{"compound": "fluorinated (-111)-oriented slab of monoclinic HfO2 with 18.3 × 10¹⁴ fluorine atoms per cm²", "system": "reaction Hf(hfac)4* → Hf vacancy + Hf(hfac)4(g) at a top Hf atom (originally bonded to already come out onto the surface, 6.3 Å from its site, and has 6 F), in a rebuilt form of the surface, 1.31 nm² cell", "method": "rev-vdW-DF2//r2SCAN+rVV10", "remark": "not checked against measurements; crowded by its periodic images; the surface has many rebuilt forms, and lower ones may exist; the surface is metastable, as it has a lower form", "desorption energy of the etch product [eV]": 1.91}
{"compound": "clean a-Al2O3", "system": "reaction Al(OCH3)3* + 3 H* (on O) → Al vacancy holding 3 H + Al(OCH3)3(g) at a top Al atom (originally bonded to 3 O), 1.11 nm² cell", "method": "r2SCAN+rVV10", "remark": "not checked against measurements; one patch of a glass that a learned potential made", "desorption energy of the etch product [eV]": 4.32}
{"compound": "fluorinated β-Ga2O3(010), with 11.6 F per nm²", "system": "reaction Ga(OiPr)2* + F* → Ga vacancy + GaF(OiPr)2(g) at a top Ga atom (originally bonded to 3 F and 2 O), 1.37 nm² cell", "method": "RPBE//r2SCAN+rVV10", "remark": "not checked against measurements; a state may be metastable; the surface is metastable, as it has a lower form", "desorption energy of the etch product [eV]": 2.04}
{"compound": "amorphous AlF3", "system": "reaction Al(NMe2)2* + F* → Al vacancy + AlF(NMe2)2(g) at a top Al atom (originally bonded to 5 F), 1.39 nm² cell", "method": "ωB97M-V//r2SCAN+rVV10", "remark": "not checked against measurements; one site of one small amorphous model", "desorption energy of the etch product [eV]": 4.67}
{"compound": "HfF4(100) plus one HfF4 unit", "system": "reaction Hf(acac)* + 3 F* → HfF3(acac)(g) at the added Hf atom (originally bonded to 6 F), 1.52 nm² cell", "method": "rev-vdW-DF2//r2SCAN+rVV10", "remark": "not checked against measurements", "desorption energy of the etch product [eV]": 2.17}
{"compound": "chlorinated m-HfO2(-111) with 9.2 Cl/nm²", "system": "reaction Hf(CH3)2* + 2 Cl* → Hf vacancy + HfCl2(CH3)2(g) at a top Hf atom (originally bonded to 4 O and 3 Cl), 1.31 nm² cell", "method": "RPBE//r2SCAN+rVV10", "remark": "not checked against measurements; includes the strain of a crowded layer; may include a rearrangement of the surface", "desorption energy of the etch product [eV]": -0.37}
{"compound": "β-ZrF4(100)", "system": "reaction Zr* + 4 F* → Zr vacancy + ZrF4(g) at a top Zr atom (originally bonded to 6 F), 1.54 nm² cell", "method": "RPBE//r2SCAN+rVV10", "remark": "not checked against measurements", "desorption energy of the etch product [eV]": 0.65}
{"compound": "fluorinated bixbyite In2O3(111), with 3.4 F per nm²", "system": "reaction In(hfac)3* → In vacancy + In(hfac)3(g) at a top In atom (originally bonded to 3 O and 3 F), 1.78 nm² cell", "method": "HSE06-D3(BJ)//r2SCAN+rVV10", "remark": "not checked against measurements; a state may be metastable", "desorption energy of the etch product [eV]": 2.95}
{"compound": "β-ZrF4 (-111) facet", "system": "reaction Zr(hfac)4* → Zr vacancy + Zr(hfac)4(g) at a top Zr atom (originally bonded to 6 F), 1.80 nm² cell", "method": "rev-vdW-DF2//r2SCAN+rVV10", "remark": "not checked against measurements; crowded by its periodic images", "desorption energy of the etch product [eV]": 0.83}
{"compound": "bare wurtzite ZnO(10-10)", "system": "reaction ZnCl2(NH3)2* + 2 H* (on O) → Zn vacancy holding 2 H + ZnCl2(NH3)2(g) at a top Zn atom (originally bonded to 3 O), 1.34 nm² cell", "method": "ωB97M-V//r2SCAN+rVV10", "remark": "not checked against measurements; a state may be metastable", "desorption energy of the etch product [eV]": 3.68}
{"compound": "six-coordinated surface site of GaF3(01-12)", "system": "reaction Ga(hfac)2* + F* → Ga vacancy + GaF(hfac)2(g) at a top Ga atom (originally bonded to 6 F), 2.01 nm² cell", "method": "r2SCAN+rVV10", "remark": "not checked against measurements; a state may be metastable", "desorption energy of the etch product [eV]": 4.65}